Task: estimate the RPBE ΔSCF on r2SCAN+rVV10 geometries result for a C atom (in C12H11Mo; bonded to H, 2 C and Mo; one of 6 alike) of reacted Mo(C6H6)2 (split into C12H11Mo (on Mo) and H (on Mo)) on bare (110)-oriented molybdenum surface (coverage 0.89 per nm²) (remark: its lab check passed, but had no case like this; other products may be lower).
Answer: C 1s binding energy (referenced to the Fermi level, calibrated to one measured line) 284.50 eV

Q: What does PBEsol ΔSCF on r2SCAN+rVV10 geometries give for a surface C atom (bonded to 4 H; 2.3 Å below the adsorbate-free surface's top heavy atom) beside reacted atomic H (turned into CH4 (with CH3 from the slab, with no bond to the surface)) on amorphous SiO2 with 4.1 Si-CH3 per nm² (coverage 0.69 per nm²) (remark: its lab check passed, but had no case like this; one small patch, and a learned potential made the glass; other products may be lower)?
A: The C 1s BE (vs. E_vac of the adsorbate-free surface, one-point calibration to experiment) is 288.94 eV.

Task: estimate the r2SCAN ΔSCF on r2SCAN+rVV10 geometries result for a C atom (in CH3; bonded to 3 H, and to 3 Cu of the surface) of reacted (3-dimethylaminopropyl)dimethylindium (split into C6H15InN (on Cu) and CH3 (on Cu)) on bare Cu(111) (coverage 1.14 per nm²) (remark: its lab check passed, but had no case like this; other products may be lower).
Answer: C 1s binding energy (referenced to the Fermi level, calibrated to one measured line) 283.72 eV

Q: What does PBEsol ΔSCF on r2SCAN+rVV10 geometries give for a C atom (bonded to 3 H and Si; C-Si 1.86 Å; one of 5 alike) of intact adsorbed SiMe3(NHSiMe3) on p(2×2)-O/Ir(111) (0.25 ML, fcc hollow) (coverage 0.98 per nm²) (remark: its lab check passed, but had no case like this)?
A: The C 1s binding energy (referenced to the Fermi level, calibrated to one measured line) is 283.52 eV.

Task: estimate the PBEsol ΔSCF on r2SCAN+rVV10 geometries result for a C atom (in C9H24HfN3; bonded to 3 H and N; one of 3 alike) of the adsorbed product of the step Hf(NEtMe)4 → Hf(NEtMe)3* + NEtMe* on bare monoclinic ZrO2(-111) (coverage 0.75 per nm²) (remark: its lab check passed, but had no case like this; the product may have lower forms).
Answer: C 1s BE (vs. E_vac of the adsorbate-free surface, one-point calibration to experiment) 290.54 eV

Q: What does HSE06 ΔSCF on r2SCAN+rVV10 geometries give for a C atom (in CH3; bonded to 3 H, and to Al of the surface) of reacted GaMe3 (split into C2H6Ga (on F) and CH3 (on Al)) on non-crystalline Al2O3 carrying 7.2 fluorine atoms per nm² of surface (coverage 0.90 per nm²) (remark: its lab check passed, but had no case like this; one small patch, and a learned potential made the glass; the surface is metastable, as it has a lower form; other products may be lower)?
A: The C 1s BE (vs. E_vac of the adsorbate-free surface, one-point calibration to experiment) is 289.89 eV.

Task: estimate the r2SCAN ΔSCF on r2SCAN+rVV10 geometries result for a C atom (in C5O5W; bonded to O and W, and to Ru of the surface) of reacted W(CO)6 (split into C5O5W (on Ru) and CO (on Ru)) on bare (0001)-oriented ruthenium surface (coverage 0.99 per nm²) (remark: its lab check passed, but had no case like this; other products may be lower).
Answer: C 1s binding energy (referenced to the Fermi level, calibrated to one measured line) 285.25 eV

Task: estimate the HSE06 ΔSCF on r2SCAN+rVV10 geometries result for a C atom (bonded to 3 H and C; one of 9 alike) of gaseous tris(tert-butoxy)(hydroxy)silane (Si(OH)(OtBu)3) (isolated molecule).
Answer: C 1s photoelectron peak position on a vacuum-referenced binding-energy scale calibrated with one experimental line 290.19 eV and XPS chemical shift of C 1s vs. C bonded to 4 H in CH4(g) -0.65 eV